crystal & system & theory & remark & result \\
\hline
one C atom on free-standing graphene with a single C vacancy whose 3 rim atoms are replaced by N & in its as-landed position & r2SCAN+rVV10 & - & perpendicular distance to the sheet mid-plane 0.00 Å; QTAIM charge of C 1.56 e; μ_C (PAW sphere) 0.04 Bohr magnetons; closest C···N contact distance between guest and sheet 1.38 Å; max. atomic displacement (sheet) 0.24 Å; net magnetic moment 1 Bohr magnetons \\
tetragonal (P42/nmc) phase of ZrO$_{2}$ doped with Ga on 12.5% of cation sites, with 3.12% of the O sites vacant for charge compensation & lattice-matched to the polar phase's (111) plane under +2% biaxial strain, own minimum-energy orientation, cation disorder from a single Zr$_{28}$Ga$_{4}$O$_{62}$ SQS & DFT (PBEsol) & the same calculation in r2SCAN+rVV10 missed its lab check; the polar phase is strongly distorted; the tetragonal cell is distorted, and is tetragonal only on average & energy difference from the polar Pca2_1 film, E − E$_{film}$(Pca2_1) -27.3 meV per formula unit \\
hydroxylated bixbyite In$_{2}$O$_{3}$(111) with 3.4 bridging OH/nm² & reaction O-H* + In(EtCp) → O-In* + EtCpH (first ligand exchange), periodic surface cell, 1.78 nm² & transition-state theory on r2SCAN+rVV10 & this method missed its lab check on barriers; a higher saddle may lie on the way; the products lie above the transition state & lg(k/s⁻¹), adsorbed state → TS, at 100 °C -3.9; lg(k/s⁻¹), adsorbed state → TS, at 200 °C -0.3; lg(k/s⁻¹), adsorbed state → TS, at 300 °C 2.0; lg(k/s⁻¹), adsorbed state → TS, at 400 °C 3.7 \\
clean TiN(100) surface & ordered monolayer of the alcohol C4H10O (R-OH → RO* + ½ H2, R = butyl) & optB88-vdW on rev-vdW-DF2 geometries & this kind of calculation missed its lab check & optimal packing density among 3.2, 3.74 and 4.48 (lowest energy per molecule) 3.20 molecules/nm² \\